Calculated properties

## ScLi3B2O6 (P21/c), Si_B center, 1 out of 8
DD-RSH-CAM results
computed widest band gap in the vicinity of the Fermi level: 5.005 eV
computed energy of the lowest unoccupied state relative to the highest occupied state: 3.648 eV
net magnetic moment of the simulation cell (spin only): 1 μ_B
maximum spin magnetic moment on a single atom: 0.149 μ_B